| Compound | Case | Method | Remark | Result |
|---|---|---|---|---|
| an interstitial O2 molecule in amorphous In-Ga oxide (In:Ga = 1:5) | at a site beside a void where it rests at charge 0 as a triplet O2 molecule, with O bonded to no metal, and O bonded to no metal | HSE06 | a learned potential made the glass; not checked against measurements, and a related check on crystals missed; one site in one model | correlation energy U including structural relaxation -0.45 eV |
| interstitial H near the interface of ZrO2/SiO2 on Si(001) | 1.4 Å into the amorphous ZrO2 from interface 3, the second interface of SiO2 with ZrO2, bonded to 1 O at charge +1, bonded to 2 Zr at charge -1 | HISS | one site in one model; the H stays a proton, with its electrons on the stack's own atoms; not converged with the cell's size; the same calculation in HSE06 missed its lab check | effective correlation energy U_eff at charge state 0 -1.68 eV |
| O monovacancy close to the am-SiO2/beta-Ga2O3(-201) heterointerface | 3.8 Å into the β-Ga2O3 layer from interface 2, site with 3 gallium neighbours | HSE06 | one site in one model; this method missed its lab check | effective correlation energy U_eff at charge state +1 -0.75 eV |
| interstitial O near the interface of amorphous HfO2 on amorphous InGa3Zn2O8 | 3.4 Å into the amorphous HfO2 from interface 2, bonded to 2 Hf + 1 O at charge +2, bonded to 3 Hf at charge -2 | HISS | one site in one model; the defect moves or rebonds away from this site; its depth differs with its charge; the same calculation in HSE06 missed its lab check | effective correlation energy U_eff at charge state -1 -0.48 eV |
| O interstitial at the SiO2/Si0.75Ge0.25(110) interface (Si0.75Ge0.25 strained to Si) | 0.3 Å into Si0.75Ge0.25 from interface 1, Si coordination 2 (charge 0) and 2 (charge -2) | HSE06 | one site in one model; its rebonding leaves an atom further out short of a bond; this method missed its lab check | effective correlation energy U_eff at charge state -1 -3.04 eV |
| nitrogen vacancy (V_N) in the vicinity of the SiO2/GaN(1-100) interface | interface 1, 1.7 Å into GaN, 4×Ga coordination | TASK | one site in one model; the defect moves or rebonds away from this site; its rebonding leaves an atom further out short of a bond; the same calculation in HSE06 missed its lab check | effective correlation energy U_eff at charge state +1 3.78 eV |
| O vacancy near the a-Al2O3/ZnO(11-20) interface | interface 2, 2.4 Å into ZnO, 4×Zn coordination | TASK | one site in one model; not converged with the cell's size; the same calculation in HSE06 missed its lab check | effective correlation energy U_eff at charge state +1 -0.49 eV |
| Ga vacancy near the pseudomorphic Al0.25Ga0.75N/GaN(0001) interface | 6.2 Å into GaN from interface 1, Ga-face GaN (0001) / Al0.25Ga0.75N, 4-fold N coordination | HISS | one site in one model; the same calculation in HSE06 missed its lab check | effective correlation energy U_eff at charge state -1 0.53 eV; effective correlation energy U_eff at charge state -2 0.43 eV |
| oxygen interstitial near the heterointerface of an amorphous Al2O3 film on amorphous InGaZnO4 | 3.0 Å from interface 2 on the amorphous InGaZnO4 side, bonds to 1 In, 1 O, 1 Zn in charge state 0 and to 1 Al, 2 In, 1 Zn in charge state -2 | r2SCAN | one site in one model; includes a wider rearrangement of the stack; not converged with the cell's size; its depth differs with its charge; the same calculation in HSE06 missed its lab check | effective correlation energy U_eff at charge state -1 -0.24 eV |
| near-interfacial V_Si center in a Si4O5N2-on-Si(001) stack | 0.6 Å into the Si from interface 2, at a site bonded to 2 O + 2 Si | HSE06 | one site in one model; a nearby site is lower; a lower state of another sort isn't counted; the defect moves or rebonds away from this site; includes a wider rearrangement of the stack; the carrier is trapped on other atoms nearby; its rebonding leaves an atom further out short of a bond; this method missed its lab check | effective correlation energy U_eff at charge state 0 1.60 eV |
| interstitial carbon near the 4H-SiC(1-100)/SiO2 interface | 6.2 Å deep in the 4H-SiC at interface 2, +2 charge state bonded to 1 C + 2 Si, -2 charge state bonded to 4 Si | r2SCAN | one site in one model; its depth differs with its charge; the same calculation in HSE06 missed its lab check | effective correlation energy U_eff at charge state 0 0.88 eV |
| interstitial hydrogen near the interfaces of a Hf0.5Zr0.5O2/SiO2 bilayer dielectric on Si(001) | 2.3 Å into amorphous Hf0.5Zr0.5O2 from interface 2, the first SiO2/Hf0.5Zr0.5O2 interface, bonded to 1 O at charge +1 and to 2 Hf at charge -1 | r2SCAN | one site in one model; includes a wider rearrangement of the stack; the H stays a proton, with its electrons on the stack's own atoms; not converged with the cell's size; the same calculation in HSE06 missed its lab check | effective correlation energy U_eff at charge state 0 -1.68 eV |
| oxygen interstitial near the heterointerface of an amorphous HfO2 film on amorphous In3GaZn2O8 | 5.9 Å from interface 1 in a-HfO2, coordinated by 2 Hf and 1 O in the +2 charge state and by 3 Hf in the -2 charge state | HISS | one site in one model; includes a wider rearrangement of the stack; the defect moves or rebonds away from this site; not converged with the cell's size; its depth differs with its charge; the same calculation in HSE06 missed its lab check | effective correlation energy U_eff at charge state -1 -0.72 eV |
| hydrogen interstitial near the heterointerface of an amorphous HfO2 film on amorphous In2O3 | 0.6 Å inside a-In2O3 from interface 1, coordinated by 1 O (q = +1) or by 2 Hf and 1 In (q = -1) | HSE06 | one site in one model; its depth differs with its charge; this method missed its lab check | effective correlation energy U_eff at charge state 0 -4.42 eV |
| Si vacancy near the SiO2 interface with fully relaxed (001)-oriented Si0.25Ge0.75 | 1.0 Å into the Si0.25Ge0.75 from interface 1, at a site bonded to 1 Ge + 1 O + 2 Si | r2SCAN | one site in one model; a nearby site is lower; a lower state of another sort isn't counted; includes a wider rearrangement of the stack; its rebonding leaves an atom further out short of a bond; the same calculation in HSE06 missed its lab check | effective correlation energy U_eff at charge state 0 0.53 eV |
| oxygen interstitial near the heterointerface of an amorphous Al2O3 film on amorphous In3GaZn2O8 | 2.4 Å deep in amorphous In3GaZn2O8 measured from interface 1, +2 state with 2 Ga and 1 O neighbours, -2 state with 2 Ga and 1 Zn neighbours | TASK | one site in one model; the defect moves or rebonds away from this site; its depth differs with its charge; the same calculation in HSE06 missed its lab check | effective correlation energy U_eff at charge state 0 0.39 eV |
| near-interfacial V_Si center in a HfO2-on-Si(001) stack | 1.6 Å into the Si from interface 2, the lower (001) face of Si against HfO2, at a site bonded to 4 Si | HISS | one site in one model; a nearby site is lower; a lower state of another sort isn't counted; includes a wider rearrangement of the stack; not converged with the cell's size; a charge may be bound only by the small cell; the same calculation in HSE06 missed its lab check | effective correlation energy U_eff at charge state -1 0.90 eV |
| interstitial H atom near the interface of a Si3N4 layer on Si(111) | depth of 0.6 Å in amorphous Si3N4 from interface 1, 1 N neighbor(s) in charge state +1, 1 Si neighbor(s) in charge state -1 | TASK | one site in one model; its rebonding leaves an atom further out short of a bond; its depth differs with its charge; the same calculation in HSE06 missed its lab check | effective correlation energy U_eff at charge state 0 -3.35 eV |
| O vacancy near the interface of an amorphous Al2O3 layer on a WSe2 monolayer | layer: amorphous Al2O3, distance from interface 2: 2.1 Å, bonded atoms: 3 Al | HSE06+D3(BJ) | one site in one model; not converged with the cell's size; a lower structure may be missing; this method missed its lab check | effective correlation energy U_eff at charge state +1 -1.03 eV |
| oxygen vacancy (V_O) close to the interface between amorphous Y2O3 and amorphous SiO2 | layer: amorphous Y2O3, distance from interface 1: 1.7 Å, bonded atoms: 4 Y | TASK | one site in one model; not converged with the cell's size; a lower structure may be missing; the same calculation in HSE06 missed its lab check | effective correlation energy U_eff at charge state +1 0.10 eV |
| N occupying the oxygen site in amorphous 1:1:4 In-Ga-Zn oxide | threefold O site in the pristine host, with Ga at 1.83 Å, Zn at 1.98 Å and In at 2.05 Å | DD-PBE0 | a learned potential made the glass; not checked against measurements, and a related check on crystals missed; a single hole may be bound too weakly; one site in one model; includes a lasting rearrangement of the glass | correlation energy U including structural relaxation -0.24 eV |
| interstitial H atom near the interface of a GeO2 layer on Ge(111) | 1.2 Å from interface 1 in a-GeO2, bonded to 1 O for q = +1 and to 1 O for q = -1 | HSE06 | one site in one model; the H stays a proton, with its electrons on the stack's own atoms; this method missed its lab check | effective correlation energy U_eff at charge state 0 -0.23 eV |
| hydrogen interstitial near the heterointerface of an amorphous La2O3 film on amorphous SiO2 | 3.0 Å from interface 2 in a-La2O3, coordinated by 1 La and 1 O in the +1 charge state and by 3 La in the -1 charge state | TASK | one site in one model; the H stays a proton, with its electrons on the stack's own atoms; not converged with the cell's size; its depth differs with its charge; the same calculation in HSE06 missed its lab check | effective correlation energy U_eff at charge state 0 -4.64 eV |
| Hf on Al's site near the interface of amorphous HfO2 on amorphous Al2O3 | 0.4 Å into the amorphous Al2O3 from interface 1, at a site bonded to 5 O | HSE06 | one site in one model; not converged with the cell's size; this method missed its lab check | effective correlation energy U_eff at charge state 0 0.05 eV |